Crystal; Space group; Functional; Result
tetragonal TiCaN2; I4_1/amd; r²SCAN; "density 4.12 g/cm³; energy above competing phases 213 meV/atom; cohesive energy 5.51 eV/atom"
tetragonal Ga2GeTe; I-42d; GGA-PBEsol; "density 5.37 g/cm³; energy above competing phases -1 meV/atom"
RbBaAg2Te4; I4mm; r2SCAN+rVV10; "density 6.21 g/cm³; energy above competing phases -4 meV/atom; cohesive energy 3.29 eV/atom; states at Fermi level 0.25 per eV per atom"
orthorhombic VTaO5; Pnma; r²SCAN; "density 4.50 g/cm³; energy above competing phases -37 meV/atom; cohesive energy 6.67 eV/atom"
tetragonal NbMgSc; P4/nmm; r²SCAN; "density 4.14 g/cm³; energy above competing phases 26 meV/atom; cohesive energy 4.06 eV/atom; states at Fermi level 0.70 per eV per atom"
ScHfSi2; Amm2; r²SCAN; "density 6.68 g/cm³; energy above competing phases 17 meV/atom; cohesive energy 5.80 eV/atom; states at Fermi level 0.37 per eV per atom"
YPd2Al; Fm-3m; r²SCAN; "density 7.59 g/cm³; energy above competing phases 98 meV/atom; states at Fermi level 0.48 per eV per atom"
rhombohedral Mo2NbTi2; R-3m; r²SCAN; "density 7.69 g/cm³; energy above competing phases -1 meV/atom; cohesive energy 5.52 eV/atom; states at Fermi level 1.07 per eV per atom"
monoclinic Sn5Se6; C2/m; r²SCAN; "density 5.83 g/cm³; energy above competing phases 46 meV/atom; cohesive energy 3.26 eV/atom; states at Fermi level 0.36 per eV per atom"
MnTi3Se6; R-3; r2SCAN+rVV10; "density 5.40 g/cm³; energy above competing phases 1 meV/atom; cohesive energy 4.72 eV/atom"
monoclinic SbO5P; C2/c; r²SCAN; "density 4.43 g/cm³; energy above competing phases -105 meV/atom; cohesive energy 4.82 eV/atom"
M'-type TaYbO4; -; r²SCAN; "density 9.73 g/cm³; energy above competing phases -57 meV/atom; cohesive energy 6.92 eV/atom"
orthorhombic SrRbBr3; Cmcm; r2SCAN+rVV10; "density 3.81 g/cm³; energy above competing phases 17 meV/atom; cohesive energy 3.70 eV/atom"
rhombohedral SrTiB2O6; R-3; r²SCAN; "density 3.73 g/cm³; energy above competing phases 8 meV/atom; cohesive energy 6.64 eV/atom"
MnFe4Ga; P3m1; r²SCAN; "density 8.00 g/cm³; energy above competing phases 111 meV/atom; cohesive energy 4.11 eV/atom; states at Fermi level 0.50 per eV per atom"
tetragonal GaZn2AgS4; I-42m; r²SCAN; "density 4.42 g/cm³; energy above competing phases 10 meV/atom; cohesive energy 3.36 eV/atom"